{"formula": "Fe2CoNi", "sg": "P4/mmm", "xc": "EAM (force field)", "remark": "doubtful: it relaxed to a cell whose proportions differ from the given one's by over 8%", "volume [Å³ per atom]": 11.5}
{"formula": "InGaAlSb3", "sg": "Imm2", "case": "+2% biaxial strain in the (100) plane", "xc": "PBEsol", "volume [Å³ per atom]": 31.6}
{"formula": "titanium orthosilicate", "sg": "P6̄m2", "case": "+0.5% uniaxial strain along [11-20]", "xc": "rigid-ion Morse (force field)", "volume [Å³ per atom]": 20.0}
{"formula": "TiTaRu2", "sg": "P4/mmm", "case": "-2% biaxial strain in the (110) plane", "xc": "PBEsol", "volume [Å³ per atom]": 14.5}